Simulation summary

formula, space group, system, functional, result
4H-silicon carbide, -, "Al–C complex (Al(Si)–C(i)), 4H polytype, charge -1, Cs symmetry, local vibrational mode: the highest of 2, mainly a stretch of C-C", r2SCAN, fractional contribution to the mode kinetic energy from one C neighbor 1.35 Å from the defect's C 0.49; KE(defect C)/KE(mode) 0.49; angle of the mode eigenvector to the crystallographic c axis at the defect's carbon atom 82 deg
diamond cubic Si, Fd-3m, "C on Si's site next to interstitial N, charge -1, Cs symmetry, local vibrational mode: the highest of 5, an asymmetric Si-N-Si stretch", r2SCAN, KE(defect N)/KE(mode) 0.81; kinetic energy fraction of the mode localized on a Si neighbor at 1.63 Å from the defect N 0.10; kinetic energy fraction of the mode localized on a Si neighbor at 1.65 Å from the defect N 0.09; vibration angle of the defect's N atom from a ⟨111⟩ direction 6 deg